orthorhombic YCo2SnC (space group Cmcm) was studied in r2SCAN, where its calculated band gap equals 0.00 eV.
CsAsF4 (space group P21) was studied in HSE06, where its calculated band gap equals 6.22 eV.
Within HSE06, orthorhombic InSeCl (space group Pmmn) is found to have a calculated band gap of 1.63 eV.
orthorhombic RbKNiP2 (space group Cmcm) was studied in r2SCAN, where its calculated band gap equals 0.79 eV.